HSE06 run on CsGdBeTe3 (Cmcm) finished: theoretical least direct gap = 2.09 eV, theoretical band gap with spin-orbit coupling = 1.78 eV
r2SCAN run on HfCoGa (P-62m) finished: states at the Fermi level per eV per atom of its element (Hf 5d) = 0.58, states at the Fermi level per eV per atom of its element (Co 3d) = 0.62, states at the Fermi level per eV per atom of its element (Ga 4s) = 0.014, states at the Fermi level per eV per atom of its element (Ga 4p) = 0.40